## Rb2SeS2 (Cmc21)
phonons at Γ and the response to a field (r2SCAN+rVV10) results
static permittivity, as AMSET was given it: 6.9
polar phonon's effective energy: 18 meV

## RbK₂Ag₃As₂ (R3̄m, #166), temperature: 600, bands: hse06, carriers: holes, doping: 19
phonons at Γ and the response to a field (r2SCAN+rVV10) results
static permittivity, as AMSET was given it: 11.0
polar phonon's effective energy: 15 meV

## SbSe₂ (C2/m, #12)
phonons at Γ and the response to a field (r2SCAN+rVV10) results
static permittivity, as AMSET was given it: 121.6
polar phonon's effective energy: 18 meV

## AgInTeSe (Cc, #9)
phonons at Γ and the response to a field (r2SCAN+rVV10) results
static permittivity, as AMSET was given it: 11.9
polar phonon's effective energy: 21 meV

## BiGa₂S₄ (P4/nnc, #126)
phonons at Γ and the response to a field (r2SCAN+rVV10) results
static permittivity, as AMSET was given it: 14.3
polar phonon's effective energy: 29 meV

## AsSe2 (C2)
phonons at Γ and the response to a field (r2SCAN+rVV10) results
static permittivity, as AMSET was given it: 13.8
polar phonon's effective energy: 19 meV

## chalcopyrite CuAlS₂ (I4̄2d, #122), temperature: 600, carriers: electrons, doping: 19
phonons at Γ and the response to a field (r2SCAN+rVV10) results
static permittivity, as AMSET was given it: 7.9
polar phonon's effective energy: 54 meV

## Ca₃(BO₃)P (P6₃/mmc, #194)
phonons at Γ and the response to a field (r2SCAN) results
static permittivity, as AMSET was given it: 13.3
polar phonon's effective energy: 47 meV